DFT results

Compound; Symmetry; Case; Method; Result
lithium nickel dioxide; I41/amd; -; r2SCAN; density of states within about 0.2 eV of the Fermi energy 0.286 states/eV per atom
Sn2S3Te; R-3m; point defect v_{Te}^0, 24-atom supercell, referenced to the pure elements; PBEsol; defect formation enthalpy ΔHf 0.67 eV
TiMo2 intermetallic; P21/m; -; EAM (force field); lowest optical-branch frequency at the BZ center (negative for an imaginary mode) 108.2 cm^-1
HfZrZn intermetallic; I4mm; (110) slab, 9.1 Å slab; PBEsol; density of states within about 0.2 eV of the Fermi energy 1.052 states/eV per atom
Sc2In2AlN5; Imm2; (010) surface, 9.1 Å film; PBEsol; conduction band minimum below the vacuum level 3.14 eV
Cs4Ba5Na3; Amm2; -; LDA; "density of states within about 0.4 eV of the Fermi energy 1.257 states/eV per atom; mixing energy relative to CsBa2 and CsNa2 in the P63/mmc structure 31.98 meV per atom"
calcium palladium germanide Ca2Pd3Ge; R-3m; point defect Zr_{Ca}, Zr doping level: 12.5%; r2SCAN; density of states within about 0.4 eV of the Fermi energy 0.448 states/eV per atom
In2SeS; Cm; 2D form, 1L; HSE06@PBE; calculated lowest direct bandgap 2.601 eV
Al5P4Sb; Imm2; -; PET-MAD-S 1.6 (machine-learned potential); enthalpy of formation -0.60 eV per atom
manganese niobium vanadium oxide Mn2NbVO7; Cm; -; PBEsol0; magnetic moment per atom 0.91 Bohr magnetons per atom
Al2SbAs; P-4m2; -; PBE; compression modulus 57 GPa
lanthanum yttrium aluminum oxide LaY2AlO6; Cmc21; -; RPBE; orientationally averaged effective hole mass (harmonic average) 2.041 m0